Calculated properties

| compound | space group | case | theory | remark | result |
|---|---|---|---|---|---|
| Ba2CaTe3 | P-3m1 | Ba vacancy | r²SCAN+rVV10 with HSE06 band edges | - | unpaired electrons (charge -1) 1; unpaired electrons (charge -2) 0.00 |
| cubic strontium titanate | - | tantalum substitutional on strontium | r²SCAN with HSE06 band edges | further charges may be stable; The perfect crystal gains by a distortion that a defect or a carrier set off in another calculation, so it is probably unstable at 0 K, and these numbers are for the undistorted form | unpaired electrons (charge +3) 0.00; unpaired electrons (charge +2) 1 |
| OsSbSe | P21/c, No. 14 | iodine substitutional on selenium | r²SCAN with HSE06 band edges | - | unpaired electrons (charge +1) 0.00; unpaired electrons (charge 0) 1; unpaired electrons (charge -1) 0.00 |
| Ba2Bi2O7 | Imma | Ba on Bi's site, site 4d at 0.25 0.25 0.75 | r²SCAN with HSE06 band edges | - | unpaired electrons (charge +1) 2; unpaired electrons (charge 0) 1 |
| Cs2GeCl6 (cesium hexachlorogermanate) | Fm-3m, No. 225 | barium substitutional on cesium | r²SCAN+rVV10 with HSE06 band edges | further charges may be stable | unpaired electrons (charge +1) 0.00; unpaired electrons (charge 0) 1 |
| RbNaS | P4/nmm, No. 129 | rubidium vacancy | r²SCAN+rVV10 with HSE06 band edges | further charges may be stable | unpaired electrons (charge 0) 1; unpaired electrons (charge -1) 0.00 |
| indium vanadate-V | - | vanadium vacancy | r²SCAN with HSE06 band edges | further charges may be stable | unpaired electrons (charge +3) 2; unpaired electrons (charge +2) 1; unpaired electrons (charge +1) 0.00; unpaired electrons (charge 0) 1; unpaired electrons (charge -1) 0.00; unpaired electrons (charge -5) 0.00 |
| SrSnO3 (strontium stannate) | Imma, No. 74 | strontium antisite on the tin site | r²SCAN with HSE06 band edges | further charges may be stable; The perfect crystal gains by a distortion that a defect or a carrier set off in another calculation, so it is probably unstable at 0 K, and these numbers are for the undistorted form | unpaired electrons (charge 0) 0.00; unpaired electrons (charge -1) 1; unpaired electrons (charge -2) 0.00 |